PET-MAD-S 1.6 (machine-learned potential) predicts that rhombohedral Al<sub>5</sub>P<sub>2</sub>AsSb<sub>2</sub> [R3m] has a formation energy per atom of -0.4 eV atom⁻¹.
HSE06 hybrid DFT predicts that SnHfF6 [Fm-3m] has a formation energy per atom of -3.4 eV atom⁻¹.
HSE06 hybrid DFT gives monoclinic Ag<sub>5</sub>AuZn<sub>4</sub> [C2] a formation energy per atom of -0.1 eV atom⁻¹.
MACE-MPA-0 (machine-learned potential) predicts that trigonal Hf<sub>2</sub>SnVSe<sub>8</sub> [P3m1] (remark: doubtful: it includes the strain energy of another functional's geometry) has a formation energy per atom of -0.9 eV atom⁻¹.
HSE06 hybrid DFT gives tetragonal Zr<sub>4</sub>PdAu [P4/mmm] a formation energy per atom of -0.5 eV atom⁻¹.
PET-OMat-S (machine-learned potential) predicts that YScPd2 [Fm-3m] has a formation energy per atom of -0.9 eV atom⁻¹.
r2SCAN meta-GGA gives monoclinic Ga<sub>2</sub>Al<sub>2</sub>NSb<sub>3</sub> [Cm] a formation energy per atom of -0.1 eV atom⁻¹.
rVV10 predicts that monoclinic ordered SiS<sub>0.5</sub>Se<sub>1.5</sub> [Cm] has a formation energy per atom of -0.4 eV atom⁻¹.
DFT (PBEsol) gives orthorhombic AuInS<sub>2</sub> [Pmn2<sub>1</sub>] a formation energy per atom of -0.3 eV atom⁻¹.
r²SCAN+D3(BJ)+SOC gives Zn4S3Te [Amm2] a formation energy per atom of -0.8 eV atom⁻¹.
r2SCAN meta-GGA predicts that monoclinic Sc<sub>4</sub>Ga<sub>3</sub>Si<sub>5</sub> [Cm] has a formation energy per atom of -0.5 eV atom⁻¹.
r²SCAN+D3(BJ) gives tetragonal SrAg<sub>2</sub>GeSi [I4mm] (remark: doubtful: it includes the strain energy of another functional's geometry) a formation energy per atom of -0.3 eV atom⁻¹.
HSE06 hybrid DFT gives rhombohedral MgAl<sub>4</sub>As<sub>4</sub>Se [R3m] a formation energy per atom of -0.8 eV atom⁻¹.
DFT (PBEsol) predicts that tetragonal LaCu<sub>2</sub>GeSi [I4mm] has a formation energy per atom of -0.6 eV atom⁻¹.
DFT-LDA predicts that CaZr2Pd2 [I4/mmm] has a formation energy per atom of -0.4 eV atom⁻¹.
DFT-LDA gives rhombohedral Cu<sub>2</sub>SnCl<sub>6</sub> [R3] (remark: doubtful: it includes the strain energy of another functional's geometry) a formation energy per atom of -0.9 eV atom⁻¹.
r2SCAN meta-GGA predicts that trigonal ZnAgCl<sub>3</sub> [P-31m] has a formation energy per atom of -1.0 eV atom⁻¹.
HSE06 hybrid DFT gives V4C [I41/amd] a formation energy per atom of -0.3 eV atom⁻¹.
r2SCAN meta-GGA predicts that orthorhombic Ta<sub>2</sub>W<sub>3</sub>C<sub>5</sub> [Amm2] has a formation energy per atom of -0.2 eV atom⁻¹.
DFT-LDA gives tetragonal TeO<sub>2</sub> (tellurium dioxide) [P4<sub>2</sub>/mbc] (remark: doubtful: it includes the strain energy of another functional's geometry) a formation energy per atom of -1.3 eV atom⁻¹. Experimentally, TeO2 (P41212) has a formation enthalpy of -1.11 eV/atom (298 K).
MACE-MPA-0 (machine-learned potential) predicts that SrYZn4 [Immm] has a formation energy per atom of -0.3 eV atom⁻¹.
DFT (PBEsol) gives tetragonal VOsPt<sub>2</sub> [P4/mmm] a formation energy per atom of -0.3 eV atom⁻¹.
PET-MAD-S 1.6 (machine-learned potential) gives orthorhombic ZnSiN2 [Pna21] a formation energy per atom of -1.0 eV atom⁻¹.
PET-MAD-S 1.6 (machine-learned potential) gives tetragonal RaTe<sub>3</sub> [P-42<sub>1</sub>m] (remark: doubtful: it relaxed to a cell whose proportions differ from the given one's by over 8%) a formation energy per atom of -1.0 eV atom⁻¹.
PET-OMAD-S (machine-learned potential) gives tetragonal Mg<sub>2</sub>ScPd<sub>3</sub> [P4/mmm] a formation energy per atom of -0.8 eV atom⁻¹.
DFT (PBEsol) predicts that BaRuIrAs2 [I-4m2] has a formation energy per atom of -0.7 eV atom⁻¹.
TM gives RbKLi2Se2 [P4mm] (remark: doubtful: the cell isn't fully relaxed) a formation energy per atom of -1.3 eV atom⁻¹.
MACE-MPA-0 (machine-learned potential) predicts that tetragonal ordered Hf<sub>0.5</sub>Zr<sub>0.5</sub>Cu [P4mm] has a formation energy per atom of -0.2 eV atom⁻¹.
HSE06 hybrid DFT gives TiW2 [Fd-3m] (remark: doubtful: it includes the strain energy of another functional's geometry) a formation energy per atom of 0.1 eV atom⁻¹.
HSE06 hybrid DFT predicts that triclinic CuHg<sub>2</sub>GaTeS<sub>3</sub> [P1] has a formation energy per atom of -0.4 eV atom⁻¹.
DFT-LDA predicts that rhombohedral SrAuNiZn [R3m] (remark: doubtful: it includes the strain energy of another functional's geometry) has a formation energy per atom of -0.3 eV atom⁻¹.
r2SCAN meta-GGA predicts that Zn3CdO4 [P-43m] has a formation energy per atom of -1.5 eV atom⁻¹.